At the PBEsol level, Au$_3$Cu$_2$In (P$\bar{6}$m2) (same cell size and shape as Au$_3$Ag$_2$In) (remark: without LO-TO splitting) shows a highest Γ-point phonon frequency of 156 cm^-1.

At the LDA level, AgIn3P2Se2 (P-4m2) (remark: without LO-TO splitting) shows a highest Γ-point phonon frequency of 326 cm^-1.

According to optB88-vdW, ZnNi$_2$Sb (Fm$\bar{3}$m) (remark: without LO-TO splitting) has a highest Γ-point phonon frequency of 159 cm^-1.

According to HSE06, V$_2$CrFe (Fm$\bar{3}$m) (remark: without LO-TO splitting) has a highest Γ-point phonon frequency of 330 cm^-1.

According to MEAM (force field), L12 TiPd$_3$ (Pm$\bar{3}$m) ((111) in-plane biaxial strain of -1.5%) (remark: without LO-TO splitting) has a highest Γ-point phonon frequency of 275 cm^-1.

At the PBEsol level, YGaO$_3$ (Pcca) (remark: without LO-TO splitting) shows a highest Γ-point phonon frequency of 728 cm^-1.

According to LDA, KIrS$_2$ (R3m) (+3% uniaxial strain parallel to [0001]) (remark: without LO-TO splitting) has a highest Γ-point phonon frequency of 360 cm^-1.

According to PBEsol, Rb2TeO3 (P321) (+1.5% biaxial strain in the (0001) plane, other dimensions held) (remark: without LO-TO splitting) has a highest Γ-point phonon frequency of 739 cm^-1.